According to DFT-r2SCAN, Re substituting for Fe (8-fold site) in Fe3Al2Si3 [P-1] (1 in 18) has a unit-cell edge length a of 4.589 Å, a lattice constant b of 6.281 Å, a c of 7.419 Å, an average bond length at the dopant site (8 nearest neighbors) of 2.500 Å and a relative change in mean atomic volume of 1.306 %.
At the PET-MAD-S 1.6+D3(BJ) (machine-learned potential) level, Al4Ga2AsP5 [P1, #1] shows a longitudinal sound speed in the polycrystalline material of 6.698 km s⁻¹, a polycrystalline transverse sound velocity of 3.836 km s⁻¹ and a Debye temperature from elastic constants of 463.1 K.